DFT results

HISS gives the (11-20) surface of corundum-type V2O3 (R-3c) (4.8 Å film) a maximum site-projected spin moment of 1.714 Bohr magnetons.
r2SCAN+D3(BJ)-ATM gives CaAg2In intermetallic (Fm-3m) a density of states within about 0.2 eV of the Fermi energy of 0.412 states/eV per atom and a mean carrier speed at the Fermi energy of 8.420 10⁵ m/s.
hybrid DFT (HSE06) gives a scandium dopant on a titanium site (site 2 of 2) in barium titanium oxide BaTiO3 (C222_1) (on 1 of 6 sublattice sites) (remark: doubtful: it includes the strain energy of another functional's geometry) a substitution energy E_sub of 1.8 eV.
WC gives a palladium dopant on an aluminum site in beta1-AlCu3 (Fm-3m) (on 1 of 8 sublattice sites) (remark: doubtful: it includes the strain energy of another functional's geometry) a substitution energy E_sub of 0.5 eV.
SCAN+rVV10 predicts that Cs3F2H4K3 (C2) (remark: doubtful) has a reciprocal of the direction-averaged inverse hole effective mass of 1.312 m_0.
r2SCAN+rVV10 gives a rhenium dopant on a ruthenium site in double perovskite La2NaO6Ru (on 1 of 4 sublattice sites) (remark: not the ground state) a total spin magnetic moment of the cell of 7 Bohr magnetons and a maximum site-projected spin moment of 1.698 Bohr magnetons.
hybrid DFT (HSE06) predicts that a neutral chromium vacancy in AsCrSe (P2_13) (cell size N_atoms = 24) has a calculated largest Eg near the Fermi energy of 0.952 eV, a calculated energy gap between occupied and unoccupied states of 0.952 eV, a total spin magnetic moment of the cell of 18 Bohr magnetons and a maximum site-projected spin moment of 3.197 Bohr magnetons.
DFT (PBEsol) gives a neutral V-on-Sb antisite (next to 10 Ti) in Ti10VSb5 (C2) (32-atom cell, from the pure elements) an E_form of 2.3 eV.
r2SCAN+rVV10 predicts that neutral antisite tin on the cobalt sublattice in cobalt zinc tin oxide CoZnSnO4 (Imma) (supercell size: 28 atoms, reference: pure elements) has an E_form of 1.7 eV.
mBEEF gives a (10-10)-oriented surface of Mg6ZnIn2 intermetallic (P-62m) (slab thickness = 14.0 Å) a density of states within about 0.2 eV of the Fermi energy of 0.445 states/eV per atom.
GFN1-xTB (tight binding) gives neutral interstitial oxygen in WC-type SeZr (P-6m2) (cell size N_atoms = 54) a density of states within about 0.4 eV of the Fermi energy of 2.890 states/eV per atom.
hybrid DFT (HSE06) gives TiNb3Co4Si4 (Pm) a calculated band-gap energy of 0.0 eV.